Task: estimate the LDA result for NbScS₂Se₂ in P3m1.
Answer: density of states within about 0.4 eV of the Fermi energy 0.698 states/eV per atom

Task: estimate the PBEsol result for a neutral H interstitial in wurtzite AlAs in P63mc (36-atom cell).
Answer: max. displacement of host atoms 0.455 Å

Q: What does LDA give for cobalt on a lattice site (Co_Ru) in hexagonal close-packed ruthenium metal (doped with 6.25% cobalt)?
A: The density of states within about 0.4 eV of the Fermi energy is 0.921 states/eV per atom.

Task: estimate the PBE result for silver-site cadmium (Cd_Ag) in LaAgPbSb (lanthanum silver lead antimonide) in P4/nmm (sublattice concentration 1/8).
Answer: density of states within about 0.4 eV of the Fermi energy 0.566 states/eV per atom

Task: estimate the PBE result for In₂AlSb₃ (indium aluminum antimonide) in I4̄m2.
Answer: lattice parameter a 4.596 Å, unit cell dimension c 19.48 Å, density ρ 5.020 g/cm^3, average nearest-neighbor distance ⟨d_NN⟩ 2.792 Å and shortest interatomic contact 2.733 Å

Q: What does PBEsol give for GaInNAs in P3m1?
A: The density of states within about 0.2 eV of the Fermi energy is 0.303 states/eV per atom.

Task: estimate the PBE result for a (0001) slab of metallic lead (t ≈ 12 Å, outermost Pb atoms replaced with Sn).
Answer: calculated electronic band gap 0.0 eV

Q: What does PBE give for a (112̄0) slab of Rb₂PdC₂ (rubidium palladium carbide) in P3̄m1 (8.0 Å thick) (remark: doubtful: it includes the strain energy of another functional's geometry)?
A: The specific surface energy is 0.4 J/m2.

Task: estimate the PBE result for the Li-Cd compound Li₃Cd in Fm3̄m.
Answer: density of states within about 0.2 eV of the Fermi energy 0.445 states/eV per atom and mean Fermi velocity ⟨v_F⟩ 7.858 10⁵ m/s

Task: estimate the r2SCAN result for the In₃PAsSb(010) surface in Cm (4.4 Å thick).
Answer: specific surface energy 0.4 J/m2

Task: estimate the PET-OMat-S (machine-learned potential) result for ordered SrAl₀.₇₅Ga₀.₂₅SiH in P3m1.
Answer: stiffness matrix element C44 43.36 GPa, highest phonon frequency at q = 0 for the cell used in the calculation 1239 cm^-1, mixing enthalpy with respect to P3m1 SrAlSiH and P3m1 SrGaSiH 1.072 meV/atom, Poisson's ratio (Hill) 0.177, longitudinal sound velocity v_l (polycrystalline) 5.640 km/s and isotropic aggregate V_S 3.533 km/s

Q: What does r2SCAN give for the (11-20) surface of millerite (NiS) in R3m (18.8 Å film) (remark: doubtful: it includes the strain energy of another functional's geometry)?
A: The specific surface energy is 0.7 J/m2.

Q: What does LDA give for a (100) slab of NbWO₄ (niobium tungsten oxide) in Cmmm (7.0 Å thick)?
A: The work function φ is 5.4 eV.

Task: estimate the PBE result for cobalt-site manganese (Mn_Co) in FeSi-type cobalt monosilicide (sublattice concentration 1/16) (remark: doubtful: the moment doesn't fit the electron count, so bands are partly filled on this k-mesh).
Answer: net spin magnetization integrated over the cell 1.729 Bohr magnetons and max. atomic spin moment m_s 0.573 Bohr magnetons

Q: What does PBE give for a (010) slab of Zr₂NbN₃ (zirconium niobium nitride) in Immm (6.8 Å thick)?
A: The work function φ is 2.5 eV.

Q: What does PBEsol give for a (0001) slab of Pt-Ga compound Pt₂Ga₃ (t ≈ 10 Å, outermost Ga atoms replaced with Al)?
A: The density of states within about 0.2 eV of the Fermi energy is 0.189 states/eV per atom.

Q: What does PBE give for the ordered AlP₀.₆As₀.₄(112̄0) surface in R3m (5.9 Å thick)?
A: The specific surface energy is 0.9 J/m2.

Q: What does PBEsol give for the ordered PdGe₀.₅Si₀.₅(100) surface in P2₁ (4.9 Å thick)?
A: The work function φ is 4.6 eV.

Q: What does PBE give for oxygen-site fluorine (F_O) (6-fold site) in Na₆MgO₄ (sodium magnesium oxide) in P6₃mc (sublattice concentration 1/16)?
A: The lattice parameter a is 7.760 Å, the unit cell dimension c is 5.941 Å, the mean nearest-neighbor distance d_NN of the dopant site is 2.062 Å and the relative change in mean atomic volume is 2.534 %.

Task: estimate the PET-OMat-S (machine-learned potential) result for HfTiC (hafnium titanium carbide) in Cmmm.
Answer: lowest ω_opt(Γ) (< 0 if imaginary) 106.9 cm^-1

Q: What does LDA+U give for the zinc germanium nitride(112̄0) surface in R3m (8.1 Å thick)?
A: The electron affinity is 5.5 eV.

Task: estimate the PBEsol result for the (11-20) surface of LiNbO2 in P63/mmc (7.2 Å film).
Answer: electron affinity 2.7 eV

Task: estimate the PBE result for a (110) slab of Ru-Pt compound RuPt₄ in I4/mmm (3.9 Å thick).
Answer: density of states within about 0.2 eV of the Fermi energy 1.508 states/eV per atom

Q: What does PBE give for the Ruddlesden-Popper rubidium tetrachlorocadmate(100) surface (13.0 Å thick)?
A: The ionisation energy is 6.3 eV.

Task: estimate the RPBE result for a neutral O vacancy (next to 1 Si) in Zr2GeSiO8 in I-4 (24-atom cell, from the pure elements) (remark: doubtful: it includes the strain energy of another functional's geometry).
Answer: E_f 5.2 eV

Q: What does SevenNet-l3i5 (machine-learned potential) give for the NiAsSe(001) surface in P2₁3 (8.8 Å thick)?
A: The specific surface energy is 0.4 J/m2.

Task: estimate the PBEsol result for a neutral scandium vacancy defect (Vac_Sc) in La-Sc-Ir compound LaScIr₄ in F4̄3m (24-atom cell, chemical potentials of the pure elements).
Answer: E_f 3.0 eV

Task: estimate the HSE06@PBE result for the ordered Sn₀.₂₅Si₀.₇₅(100) surface in Pmn2₁ (slab thickness 6.0 Å, H-passivated).
Answer: calculated electronic band gap 2.0 eV

Task: estimate the PBE0@PBE result for an ultrathin sheet of α-lead monoxide (layer count 2).
Answer: electron affinity 1.7 eV

Task: estimate the PBE result for the (110) surface of ZrCu2Cd in Fm-3m (9.1 Å film).
Answer: average nearest-neighbor distance ⟨d_NN⟩ 2.711 Å, extent of the slab's atomic coordinates along the surface normal 6.802 Å and shortest interatomic contact 2.685 Å

In the lab, undoped Nb2O5 (phase not stated) shows a band gap of 3.48 eV.
Task: estimate the r2SCAN result for oxygen-site chlorine (Cl_O) (next to 3 Nb) in zeta-niobium(V) oxide (sublattice concentration 1/20).
Answer: calculated maximum bandgap in the neighbourhood of the Fermi energy 2.748 eV and calculated gap between the highest occupied and lowest unoccupied levels 0.000 eV

Q: What does PBE give for a neutral niobium vacancy defect (Vac_Nb) in niobium diarsenide in I4/mmm (periodic cell with 27 atoms)?
A: The density of states within about 0.4 eV of the Fermi energy is 0.440 states/eV per atom.